Computed values

## N_Se–V_Se complex with the vacancy across the layer in free-standing monolayer 2H-WSe2
r2SCAN+rVV10 results
remark: not checked against measurements
binding energy (positive if they attract) (between neutral defects): 0.67 eV